Computed values

YNi5 (P6/mmm) by r²SCAN => Re(ε) at 633 nm -6.7, dielectric loss factor ε″ at 633 nm wavelength 22
SrSiP2 (I-42d) by r²SCAN => energy offset between the first and second valence bands 1.13 eV
Sc6AsP5 (C2/m) by r²SCAN => ε_2 at 3 eV excluding the intraband (Drude) term 12, ε_2 at 5 eV excluding the intraband (Drude) term 11
La2HfZrP4 (P2/m) by r²SCAN => mean atoms-in-molecules (AIM) charge on La 1.57 e, mean atoms-in-molecules (AIM) charge on Hf 1.89 e, mean atoms-in-molecules (AIM) charge on Zr 1.83 e, mean atoms-in-molecules (AIM) charge on P -1.71 e
five-layer Aurivillius Ca2Bi4Ti5O18 by r²SCAN => occupation n_2p per O atom 5.0, normalized first moment of the occupied O 2p projected density of states about the VBM -2.38 eV
Y4GeBiSe2 (P2/m) by r²SCAN+rVV10 => shear modulus G 46.0 GPa, modulus of elasticity 114 GPa, transverse contraction ratio 0.24, density ρ 6.32 g cm⁻³, B 71.8 GPa, universal anisotropy index A^U 0.68
La2TlGe2 (P4/mbm) by r²SCAN => average volume per atom 27 Å³/atom
AgAu2F12 (P-1) by r²SCAN+rVV10 => single-crystal elastic constant C45 -2.0 GPa, single-crystal elastic constant C46 -1.8 GPa, single-crystal elastic constant C56 -2.5 GPa
Zr3Ru2IrGa3 (P-62m), Mössbauer hyperfine parameters of 193Ir by r²SCAN => Ir isomer shift relative to Ir metal 0.63 mm/s
BaPt2Al (Pmmn) by r²SCAN => ε_2 at 0.5 eV excluding the intraband (Drude) term 25, ε_2 at 0.75 eV excluding the intraband (Drude) term 15, ε_2 at 1 eV excluding the intraband (Drude) term 11, ε_2 at 1.25 eV excluding the intraband (Drude) term 16, ε_2 at 1.5 eV excluding the intraband (Drude) term 20, ε_2 at 2 eV excluding the intraband (Drude) term 15
AuTaTe5 (Cmcm) by HSE06 => theoretical E_g^SOC 0.00 eV
Cs2SrCl4 (Pbam) by r²SCAN+rVV10 => c-axis hole mass m_h,c 5.5 m0, hole effective mass along [010] 6.3 m0, m*_h,a 8.6 m0
YMn3(BO3)4 (R3) by r²SCAN+U => magnetic moment 0.6 μB/atom
Ni2MnCl6 (C2/m) by r²SCAN+U+rVV10 => electron mass parallel to the b-axis 2.8 m0, electron effective mass along a direction 25° from [101] 11 m0
La4PS3 (I4/mmm) by r²SCAN+rVV10 => occupation n_5d per La atom 2.0, occupation n_4f per La atom 0.2, E_F-referenced center of mass of the occupied La 4f partial DOS -2.49 eV, occupation n_3p per P atom 3.7, E_F-referenced center of mass of the occupied P 3p partial DOS -2.81 eV, occupation n_3p per S atom 4.5
NaLi4AuO4 (C2/m) by r²SCAN => occupation n_5d per Au atom 8.8, normalized first moment of the occupied Au 5d projected density of states about the VBM -4.03 eV, occupation n_2p per O atom 5.3, normalized first moment of the occupied O 2p projected density of states about the VBM -2.09 eV